TiNbAu (P4/nmm, No. 129), under 16 GPa / SCAN+rVV10 / calculated band gap E$_{g}$ 0.0 eV
IrCoCuAl3 (P4mm) / AM05 / calculated band gap E$_{g}$ 0.0 eV
NaTl$_{3}$Br$_{4}$ (Cmmm, No. 65), ε = +3% along [010], all other strain components zero / DFT-r2SCAN / calculated band gap E$_{g}$ 2.5 eV
Mo$_{2}$TiS$_{3}$Se$_{3}$ (R3, No. 146), lattice fixed to that of Zr$_{2}$TiS$_{3}$Se$_{3}$ / MS-B86bl / calculated band gap E$_{g}$ 0.0 eV
NbPt$_{3}$ (Pm$\bar{3}$m, No. 221) / DFT-HSE06 / calculated band gap E$_{g}$ 0.0 eV
BaCuSn (P$\bar{6}$m2, No. 187), lattice fixed to that of BaAuSn / MVS / calculated band gap E$_{g}$ 0.0 eV
ScGa$_{4}$N$_{5}$ (I$\bar{4}$m2, No. 119), lattice fixed to that of ScAl$_{4}$N$_{5}$ / DFT-HSE06 / calculated band gap E$_{g}$ 3.5 eV
SrSb$_{2}$SnO$_{6}$ (R3, No. 146), +4.5% uniaxial strain parallel to [0001] / HSE12 / calculated band gap E$_{g}$ 4.7 eV
BaCaW$_{2}$O$_{8}$ (I$\bar{4}$m2, No. 119) / DFT-HSE06 / calculated band gap E$_{g}$ 6.1 eV
Pt2Mo-type VNi$_{2}$ / HSE12 / calculated band gap E$_{g}$ 0.0 eV
SrCo$_{2}$Ge$_{2}$ (Fmmm, No. 69) / AM05 / calculated band gap E$_{g}$ 0.0 eV
Ba$_{2}$ZrNbO$_{6}$ (Fm$\bar{3}$m, No. 225), under 6 GPa / HSEsol / calculated band gap E$_{g}$ 0.0 eV